First-principles data

Within PBEsol, ordered Sr₀.₅Ca₀.₅ZnCl₄ (space group I4̄) (sheared by +1.8% between the [001] and [110] axes) is found to have an energy relative to the unstrained cell of 0.311 meV/atom and a shear stress of 0.234 GPa.
Within PBEsol, NiAs-type MgTe (-3% isotropic strain within the (112̄0) plane) is found to have an energy relative to the unstrained cell of 13.40 meV/atom and a mean in-plane stress, positive in tension of -2.813 GPa.
SnCdPbS₃ (space group P3m1) (+0.75% isotropic strain within the (0001) plane) was studied in PBEsol, where its energy relative to the unstrained cell equals 0.749 meV/atom and its mean in-plane stress, positive in tension equals 0.693 GPa.
Within PET-OMat-S+D3(BJ) (machine-learned potential), In₂ScYN₄ (space group P2/m) (-1.2% isotropic strain within the (001) plane) is found to have an energy relative to the unstrained cell of 4.402 meV/atom and a mean in-plane stress, positive in tension of -4.694 GPa.
Within LDA, ScZn2SbO6 (space group R3) (+3.6% uniaxial strain along [0001], other dimensions held) is found to have an energy relative to the unstrained cell of 11.16 meV/atom and a uniaxial stress, positive in tension of 8.930 GPa.
gamma-TiAl (space group P4/mmm) (-1% uniaxial strain along [001]) was studied in EAM (force field), where its energy relative to the unstrained cell equals 0.656 meV/atom and its uniaxial stress, positive in tension equals -1.232 GPa.
Within PBEsol, InAg₂NaCl₆ (space group R3) (-3% isotropic strain within the (0001) plane) is found to have an energy relative to the unstrained cell of 6.061 meV/atom and a mean in-plane stress, positive in tension of -1.326 GPa.
Zn₄Cd₂S₃Se₃ (space group P3m1) (+1% isotropic strain within the (101̄0) plane) was studied in LDA, where its energy relative to the unstrained cell equals 1.443 meV/atom and its mean in-plane stress, positive in tension equals 1.169 GPa.
Within PET-MAD-S 1.6 (machine-learned potential), Al2AsSb (space group I-42d) (-1.2% biaxial strain in the (001) plane) is found to have an energy relative to the unstrained cell of 2.102 meV/atom and a mean in-plane stress, positive in tension of -1.089 GPa.
Within MACE-MPA-0 (machine-learned potential), chalcopyrite AgGaS2 (space group I-42d) (+2.4% uniaxial strain along [110], other dimensions held) is found to have an energy relative to the unstrained cell of 3.551 meV/atom and a uniaxial stress, positive in tension of 2.090 GPa.
Within r2SCAN+D3(BJ), YLaK₂O₄ (space group P2/m) (sheared by +2.25% between the [010] and [001] axes) is found to have an energy relative to the unstrained cell of 0.945 meV/atom and a shear stress of 0.788 GPa.
zinc blende ZnTe (+1.6% [111] uniaxial strain, lateral dimensions fixed) was studied in PBEsol, where its energy relative to the unstrained cell equals 1.856 meV/atom and its uniaxial stress, positive in tension equals 1.448 GPa.
Al₂O₃ (space group R3m) (ε_biax = +2.4% in the (101̄0) plane, all other strains zero) was studied in rMS-RPBEl, where its energy relative to the unstrained cell equals 14.21 meV/atom and its mean in-plane stress, positive in tension equals 10.14 GPa.
ordered Sc₀.₂₅Ga₀.₂₅Al₀.₅N (space group P3m1) (-1.5% [0001] uniaxial strain) was studied in SCAN, where its energy relative to the unstrained cell equals 2.174 meV/atom and its uniaxial stress, positive in tension equals -3.834 GPa.
CdCN2 (space group R-3m) (+1.5% uniaxial strain along [1-100], other dimensions held) was studied in r2SCAN, where its energy relative to the unstrained cell equals 0.882 meV/atom and its uniaxial stress, positive in tension equals 1.740 GPa.
Within PET-OMAD-S+D3(BJ) (machine-learned potential), SrSb₂SnO₆ (space group R3) (+4.5% [0001] uniaxial strain, lateral dimensions fixed) (remark: doubtful: it relaxed to a cell whose proportions differ from the given one's by over 8%) is found to have an energy relative to the unstrained cell of 3.783 meV/atom and a uniaxial stress, positive in tension of 0.755 GPa.
Within rev-vdW-DF2, BaAsF (space group Cmcm) (-2% isotropic strain within the (001) plane) is found to have an energy relative to the unstrained cell of 6.213 meV/atom and a mean in-plane stress, positive in tension of -2.170 GPa.
Within PET-MAD-S 1.6 (machine-learned potential), InZnF₆ (space group R3̄) (sheared by +3.6% between the [0001] and [11̄00] axes) is found to have an energy relative to the unstrained cell of 2.059 meV/atom and a shear stress of 1.362 GPa.
Within SevenNet-0 (machine-learned potential), wurtzite SiC (-4.5% [0001] uniaxial strain, lateral dimensions fixed) is found to have an energy relative to the unstrained cell of 28.25 meV/atom and a uniaxial stress, positive in tension of -19.56 GPa.
Within PBEsol, Sn₄Cu (space group Ccce) (-1% [010] uniaxial strain) (remark: doubtful) is found to have an energy relative to the unstrained cell of 0.788 meV/atom.
Within optB86b-vdW, SnPb₃S₄ (space group Amm2) (+0.8% isotropic strain within the (001) plane) is found to have an energy relative to the unstrained cell of 1.294 meV/atom and a mean in-plane stress, positive in tension of 1.056 GPa.
Within MACE-MPA-0 (machine-learned potential), L21 AlPd₂Zr (+2% isotropic strain within the (001) plane) is found to have an energy relative to the unstrained cell of 1.917 meV/atom and a mean in-plane stress, positive in tension of 1.082 GPa.
Li2Nb2Se3S (space group P3m1) (+3% uniaxial strain along [11-20]) was studied in PBEsol, where its energy relative to the unstrained cell equals 6.748 meV/atom and its uniaxial stress, positive in tension equals 4.118 GPa.
Within r2SCAN, Ga2S2Te (space group I41md) (+3% uniaxial strain along [100]) is found to have an energy relative to the unstrained cell of 4.346 meV/atom and a uniaxial stress, positive in tension of 1.777 GPa.
Within PET-OMat-S (machine-learned potential), GaAlN2 (space group R3m) (+1% uniaxial strain along [11-20], other dimensions held) is found to have an energy relative to the unstrained cell of 1.300 meV/atom and a uniaxial stress, positive in tension of 3.619 GPa.
Within MACE-MPA-0 (machine-learned potential), PbSnCd₂Ge₂P₂As₂ (space group P1) (-0.8% isotropic strain within the (100) plane) is found to have an energy relative to the unstrained cell of 0.523 meV/atom and a mean in-plane stress, positive in tension of -0.426 GPa.
HfCdN₂ (space group R3̄m) (-0.8% isotropic strain within the (0001) plane) was studied in WC, where its energy relative to the unstrained cell equals 2.255 meV/atom and its mean in-plane stress, positive in tension equals -3.639 GPa.
Al₂GaAs₃ (space group I4̄m2) (-2.4% isotropic strain within the (110) plane) was studied in r2SCAN, where its energy relative to the unstrained cell equals 10.60 meV/atom and its mean in-plane stress, positive in tension equals -3.152 GPa.
B2 RuAl (space group Pm-3m) (-0.5% biaxial strain in the (110) plane) was studied in PET-MAD-S 1.6 (machine-learned potential), where its energy relative to the unstrained cell equals 0.812 meV/atom and its mean in-plane stress, positive in tension equals -1.999 GPa.
InCuTe₂ (space group I4̄2d) (-1.5% isotropic strain within the (110) plane) was studied in PBEsol+D3, where its energy relative to the unstrained cell equals 3.926 meV/atom and its mean in-plane stress, positive in tension equals -1.420 GPa.
Within vdW-DF-cx, Ga₄NP₂As (space group I4̄2m) (sheared by +5.4% between the [110] and [001] axes) is found to have an energy relative to the unstrained cell of 12.34 meV/atom and a shear stress of 4.025 GPa.
zircon-type HfSiO₄ (+2% isotropic strain within the (110) plane) was studied in LDA, where its energy relative to the unstrained cell equals 8.530 meV/atom and its mean in-plane stress, positive in tension equals 6.783 GPa.